Calculated properties

MgAs2O6 (P63/mcm), 300 K by DFT (r2SCAN) → phonon frequency below which 50% of the heat is carried for a grain size of 100 nm 128 1/cm, phonon frequency below which 90% of the heat is carried for a grain size of 100 nm 379 1/cm
Y(CN2)F (P21/m), 300 K by DFT (r2SCAN) → phonon frequency below which 50% of the heat is carried for a grain size of 100 nm 94 1/cm, phonon frequency below which 90% of the heat is carried for a grain size of 100 nm 256 1/cm